First-principles data

Sr₂Ir₄Sn₃Sb [P4̄m2] by DFT (r2SCAN) → stiffness coefficient c11 162 GPa, stiffness coefficient c12 85.0 GPa, stiffness coefficient c13 97.8 GPa, stiffness coefficient c33 169 GPa, stiffness coefficient c44 37.0 GPa, stiffness coefficient c66 38.6 GPa
Ba5SeS4 [Immm] by r2SCAN+rVV10 → stiffness coefficient c11 78.0 GPa, stiffness coefficient c12 16.2 GPa, stiffness coefficient c13 41.7 GPa, stiffness coefficient c22 103 GPa, stiffness coefficient c23 16.1 GPa, stiffness coefficient c33 77.9 GPa
TiPd₂Zn [I4/mmm] by DFT (r2SCAN) → stiffness coefficient c11 207 GPa, stiffness coefficient c12 165 GPa, stiffness coefficient c13 143 GPa, stiffness coefficient c33 245 GPa, stiffness coefficient c44 81.6 GPa, stiffness coefficient c66 128 GPa
Ni₅(SeO₃)₄Br₂ [P1̄] by r2SCAN+U → stiffness coefficient c11 173 GPa, stiffness coefficient c12 33.8 GPa, stiffness coefficient c13 39.4 GPa, stiffness coefficient c22 91.7 GPa, stiffness coefficient c23 33.6 GPa, stiffness coefficient c33 75.7 GPa